First-principles data

Within HSE06 on r²SCAN geometries, vacancy-mediated migration of silver in tetragonal AlTiN2 (space group I41/amd, no. 141) (ordered alloy, substitutional on the N site, paired with a N vacancy) (remark: not checked against measurements; a hybrid on so coarse a k-mesh is unreliable in a metal; activation energies built on it missed their lab check) is found to have an E_m in the (001) plane of 4.17 eV.
An O vacancy holding one H (charge 0; as H on metal; the missing O was bonded to 1 In and 2 Zn; nearest metals Zn at 1.3 Å, Zn at 2.1 Å, In at 2.1 Å, Ga at 3.1 Å and Zn at 3.7 Å) in underdense amorphous InGaZnO4 of density 5.53 g/cm³ was studied in HSE06 (remark: not checked against measurements; a learned potential made the glass; it may ionize in a larger cell), where its energy relative to the average of the states with one more and one fewer electron (positive means this form is never stable) equals 0.99 eV.
Within r²SCAN + SOC + Boltzmann transport with a constant relaxation time, cubic PtSbS (space group P213, no. 198) (at the r2SCAN equilibrium geometry) (remark: the same calculation in r2SCAN missed its lab check on Hall coefficients for a constant mean free path; the mean Hall coefficient's sign depends on the scattering that is assumed) is found to have a normal Hall coefficient at 295 K (low field, negative for n-type conduction) of -9.22 ×10⁻¹⁰ m³/C.
Within RPBE//rev-vdW-DF2, CH3NHCCH2 adsorbed on Rh(111) (remark: the same calculation in rev-vdW-DF2 missed its lab check) is found to have an E_form (ref. CH4(g), NH3(g), H2(g)) of 3.82 eV.